Q: What does HSE06, as a correction to r2SCAN+rVV10 give for BeN4Si2Zn(110) (space group I-4) (remark: from the mean of two faces 0.9 eV apart)?
A: The ionization energy I from DFT-HSE06 is 7.20 eV and the HSE06 electron affinity is 2.43 eV.

Q: What does HSE06, as a correction to r2SCAN+rVV10 give for defect chalcopyrite zinc thiogallate(100) (space group I-4) (remark: about 0.6 eV less on a face of like energy)?
A: The ionization energy I from DFT-HSE06 is 7.79 eV and the HSE06 electron affinity is 4.20 eV.

Task: estimate the HSE06, as a correction to r2SCAN+rVV10 result for the (001) surface of Hg3BeSe4 (space group I-42m).
Answer: ionization energy I from DFT-HSE06 5.57 eV and E_vac − E_CBM (HSE06, most stable face) 4.69 eV

Q: What does HSE06, as a correction to r2SCAN+rVV10 give for the (11-2) surface of HgCrTeO6 (space group C2/c) (remark: about 0.5 eV less on a face of like energy)?
A: The ionization energy I from DFT-HSE06 is 8.30 eV and the E_vac − E_CBM (HSE06, most stable face) is 5.68 eV.

Q: What does HSE06, as a correction to r2SCAN+rVV10 give for MgTe4Zn3(110) (space group P-43m)?
A: The ionization energy I from DFT-HSE06 is 5.84 eV and the E_vac − E_CBM (HSE06, most stable face) is 3.47 eV.

Task: estimate the HSE06, as a correction to r2SCAN+rVV10 result for the (11-2) surface of Ag2HgSnSe3S (space group Cm).
Answer: ionization energy I from DFT-HSE06 5.80 eV and HSE06 electron affinity 5.19 eV

Task: estimate the HSE06, as a correction to r2SCAN+rVV10 result for the (110) surface of Pb3SnTe4 (space group P4/mmm) (remark: about 1.0 eV more on a face of like energy).
Answer: ionization energy I from DFT-HSE06 4.26 eV and E_vac − E_CBM (HSE06, most stable face) 3.62 eV

Task: estimate the HSE06, as a correction to r2SCAN+rVV10 result for the (001) face of BaSeO3 (barium selenite) (space group P21/m) (remark: about 0.3 eV more on a face of like energy).
Answer: ionization energy I from DFT-HSE06 6.28 eV and HSE06 electron affinity 1.16 eV

Q: What does HSE06, as a correction to r2SCAN+rVV10 give for cobalt aluminum oxide spinel(100)?
A: The ionization energy I from DFT-HSE06 is 5.48 eV and the E_vac − E_CBM (HSE06, most stable face) is 0.39 eV.

Task: estimate the HSE06, as a correction to r2SCAN+rVV10 result for Ca4Nb6O19(211) (space group I23) (remark: from the mean of two faces 0.3 eV apart; the crystal distorts in a learned potential).
Answer: ionization energy I from DFT-HSE06 7.79 eV and HSE06 electron affinity 4.26 eV

Task: estimate the HSE06, as a correction to r2SCAN+rVV10 result for the (010) surface of Tb(SeO3)Cl (space group Pnma) (against: GaN) (remark: 4f levels left out).
Answer: ionization energy I from DFT-HSE06 8.30 eV and HSE06 electron affinity 2.32 eV

Task: estimate the HSE06, as a correction to r2SCAN+rVV10 result for Br2FSnTl(010) (space group Imm2).
Answer: ionization energy I from DFT-HSE06 6.90 eV and E_vac − E_CBM (HSE06, most stable face) 3.30 eV

Q: What does HSE06, as a correction to r2SCAN+rVV10 give for C3Sc4(100) (space group I-43d) (atoms: as cut)?
A: The ionization energy I from DFT-HSE06 is 3.90 eV and the HSE06 electron affinity is 3.03 eV.

Q: What does HSE06, as a correction to r2SCAN+rVV10 give for the (110) surface of LaAsO3 (space group P21/c) (remark: the crystal distorts in a learned potential)?
A: The ionization energy I from DFT-HSE06 is 5.89 eV and the E_vac − E_CBM (HSE06, most stable face) is 1.10 eV.

Q: What does HSE06, as a correction to r2SCAN+rVV10 give for the (001) face of LiCdBO3 (lithium cadmium borate) (space group P-1) (remark: about 0.3 eV less on a face of like energy)?
A: The ionization energy I from DFT-HSE06 is 6.99 eV and the E_vac − E_CBM (HSE06, most stable face) is 2.62 eV.

Q: What does HSE06, as a correction to r2SCAN+rVV10 give for the (0001) face of Sn2O3 (tin sesquioxide) (space group R-3)?
A: The ionization energy I from DFT-HSE06 is 5.57 eV and the E_vac − E_CBM (HSE06, most stable face) is 2.35 eV.